matlockite-type SrIF was studied in HSE06, where its calculated direct band gap equals 5.47 eV.
K3Au3BiSb (#160) was studied in HSE06, where its calculated direct band gap equals 1.48 eV.
Within HSE06, Ga2TiBr6 (#186) is found to have a calculated direct band gap of 2.44 eV.
Within HSE06, KBaTaS4 (#82) is found to have a calculated direct band gap of 3.13 eV.
Sr2MgO2Cl2 (#11) was studied in HSE06, where its calculated direct band gap equals 5.09 eV.
ordered Mg0.5Zn0.5GeP2 (#82) was studied in HSEsol, where its calculated direct band gap equals 1.95 eV, its crystallographic density Dx equals 3.61 g/cm3 and its energy relative to the most stable decomposition products equals 22 meV atom⁻¹.
Within HSE06, KLiSe (#62) is found to have a calculated direct band gap of 3.36 eV, a crystallographic density Dx of 2.61 g/cm3 and an energy relative to the most stable decomposition products of 39 meV atom⁻¹.
Li4P2Se6 (C2/m) was studied in HSE06, where its calculated direct band gap equals 2.78 eV.
As (#51) was studied in r²SCAN, where its calculated direct band gap equals 0.36 eV. In the lab, As (black arsenic, Cmce) shows a band gap of 0.3 eV (direct, bulk).
Within HSE06, Ge2OsS2 (#14) is found to have a calculated direct band gap of 1.03 eV.
LaLuS3 (#62) was studied in HSE06, where its calculated direct band gap equals 3.45 eV.
Within HSE06, B1 BaO is found to have a calculated direct band gap of 3.27 eV. As measured, it has a smallest direct gap of 3.98 eV (NaCl type, single crystal, 2 K, direct gap at X point).
Within HSE06, YOCl (R-3m) is found to have a calculated direct band gap of 6.29 eV.
pyrite-type PtSb2 (#205) was studied in HSE06, where its calculated direct band gap equals 0.32 eV. When it is measured, the smallest direct gap is 0.4 eV.
ordered Na0.5Li0.5OsO3 (#190) was studied in r²SCAN, where its calculated direct band gap equals 0.93 eV.
Within HSE06, Ba2PI (#166) is found to have a calculated direct band gap of 1.91 eV.